{"formula": "indium phosphide (InP)", "case": "Sr at the In position, q = -1, without phonon-carrier scattering", "xc": "HSE06 (partly with r2SCAN force constants) + T-matrix and Boltzmann transport", "remark": "the same calculation in r2SCAN missed its lab check on dopants that give free carriers; the defect's scattering is probably a little low", "threshold defect concentration (lowering the lattice thermal conductivity at 300 K by 10%) [cm⁻³]": 6.1e+17, "threshold defect concentration (lowering the lattice thermal conductivity at 300 K by 50%) [cm⁻³]": 2.3e+19}
{"formula": "β-gallium oxide", "sg": "C2/m", "case": "Al interstitial, q = +3, w/o free-carrier scattering, directional avg.", "xc": "r2SCAN + T-matrix and Boltzmann transport", "remark": "this method missed its lab check on dopants that give free carriers; the defect's scattering is probably a little low", "threshold defect concentration (lowering the lattice thermal conductivity at 300 K by 10%) [cm⁻³]": 1.7e+19, "threshold defect concentration (lowering the lattice thermal conductivity at 300 K by 50%) [cm⁻³]": 2.8e+20}
{"formula": "indium gallium zinc oxide (ZnInGaO4)", "sg": "R3m", "case": "Sb at the In position, ordered cell, q = +2, no phonon-electron scattering, isotropic average", "xc": "HSE06 (partly with r2SCAN force constants) + T-matrix and Boltzmann transport", "remark": "the same calculation in r2SCAN missed its lab check on dopants that give free carriers; the defect's scattering is probably a little low; the real, disordered material conducts heat much less well", "threshold defect concentration (lowering the lattice thermal conductivity at 300 K by 10%) [cm⁻³]": 1e+20}
{"formula": "magnesium oxide (MgO)", "case": "Re at the Mg position, q = +2, 2S = 3, no scattering by free electrons or holes", "xc": "r2SCAN + T-matrix and Boltzmann transport", "remark": "this method missed its lab check on dopants that give free carriers; the defect's scattering is probably a little low; leaves out scattering by the defect's spin or reorientation", "threshold defect concentration (lowering the lattice thermal conductivity at 300 K by 10%) [cm⁻³]": 1.7e+19, "threshold defect concentration (lowering the lattice thermal conductivity at 300 K by 50%) [cm⁻³]": 2.4e+20}
{"formula": "gallium nitride (GaN)", "case": "Ce at the Ga position, q = +1, w/o free-carrier scattering, directional avg.", "xc": "PBEsol (partly with r2SCAN force constants) + T-matrix and Boltzmann transport", "remark": "the same calculation in r2SCAN missed its lab check on dopants that give free carriers; the defect's scattering is probably a little low", "threshold defect concentration (lowering the lattice thermal conductivity at 300 K by 10%) [cm⁻³]": 2e+18, "threshold defect concentration (lowering the lattice thermal conductivity at 300 K by 50%) [cm⁻³]": 4.8e+19}
{"formula": "α-alumina", "sg": "R-3c", "case": "Se at the O position, Se relaxed into a vacancy–Se_i-like complex with q = +4, phonon–electron scattering omitted, directional avg.", "xc": "PBEsol (partly with r2SCAN force constants) + T-matrix and Boltzmann transport", "remark": "the same calculation in r2SCAN missed its lab check on dopants that give free carriers; the defect's scattering is probably a little low", "threshold defect concentration (lowering the lattice thermal conductivity at 300 K by 10%) [cm⁻³]": 1.1e+19, "threshold defect concentration (lowering the lattice thermal conductivity at 300 K by 50%) [cm⁻³]": 1.7e+20}
{"formula": "indium nitride (InN)", "case": "B at the In position, q = +1, 1 unpaired electron, B displaced off-site, phonon–carrier scattering neglected, averaged over directions", "xc": "r2SCAN + T-matrix and Boltzmann transport", "remark": "this method missed its lab check on dopants that give free carriers; the defect's scattering is probably a little low; leaves out scattering by the defect's spin or reorientation", "threshold defect concentration (lowering the lattice thermal conductivity at 300 K by 10%) [cm⁻³]": 3.5e+18, "threshold defect concentration (lowering the lattice thermal conductivity at 300 K by 50%) [cm⁻³]": 5.1e+19}